First-principles data

Calculations on cesium tetramolybdate [P-1] with r2SCAN yield an energy separation ΔE to the next valence band of 0.00 eV.
With r2SCAN, we obtain for ZnPd3Mg5 [P6_3/mcm] a ρλ figure of merit along the worst transport axis of 12.7 ×10⁻¹⁶ Ω m².
Calculations on Li2YbTa2O7 [I4/mmm] with r2SCAN yield a net magnetic moment μ of 0.01 μB/atom.
With r2SCAN, we obtain for NpLa2CaN4 [Fmm2] a calculated minimum direct band gap of 0.53 eV and a calculated Eg^SOC of 0.00 eV.
Calculations on CaPd3Au2 [P6/mmm] with r2SCAN yield a volume per atom of 18.9 Å³ per atom.
Calculations on diyttrium carbide [Cmcm] with r2SCAN yield an unscreened intraband plasma energy of 1.84 eV, a smallest eigenvalue of the unscreened plasma frequency tensor of 1.39 eV, a lowest plasmon energy of 11.65 eV, a solar absorptance of an opaque sample of 61 %, a visible light transmittance of a 10 nm film of 44 % and a width of the hyperbolic region of 0.00 eV.
Calculations on copper selenite [C2/m] with r2SCAN+rVV10 yield a shear modulus of 18.2 GPa, an E-modulus of 46.7 GPa, a Poisson ratio of 0.28, a ρ_calc of 4.60 g/cm3, a hydrostatic bulk modulus of 28.9 GPa and a Ranganathan–Ostoja-Starzewski anisotropy index of 3.1.
With r2SCAN+rVV10, we obtain for Ga3KCl8 [C2/m] an n-type DOS effective mass of 2.3 m_0, a 300 K effective density of conduction-band states NC of 9e+19 per cm³, a gap to the next-higher conduction band of 0.21 eV, a hole effective mass mp* of 6.6 m_0, a density of states effective mass of holes of 14 m_0 and an effective density of states at the valence band edge at 300 K of 1.3e+21 per cm³.
With r2SCAN, we obtain for Pd4Zn5Al [C2/m] a PDOS(EF) of palladium 4d orbitals per eV per atom of Pd of 0.18, a PDOS(EF) of zinc 3d orbitals per eV per atom of Zn of 0.007 and a PDOS(EF) of aluminum 3p orbitals per eV per atom of Al of 0.39.
Calculations on GaCaN [P4/nmm] with r2SCAN yield a B0 of 84 GPa.
Calculations on Sn2SrGe2 [P-3m1] with r2SCAN yield a CIE 1976 lightness of 81, an a* of -1, a b* value of -2 and a CIELAB chroma of 3.
With r2SCAN+rVV10, we obtain for C10H14CoN8O2 [P-1] a n(Co 3d) per atom summed over filled states of 7.2, a barycentre of the filled part of the Co 3d band referenced to the valence band edge Ev of -1.93 eV, a n(C 2p) per atom summed over filled states of 2.4, a barycentre of the filled part of the C 2p band referenced to the valence band edge Ev of -5.94 eV, a n(O 2p) per atom summed over filled states of 4.7 and a barycentre of the filled part of the O 2p band referenced to the valence band edge Ev of -4.59 eV.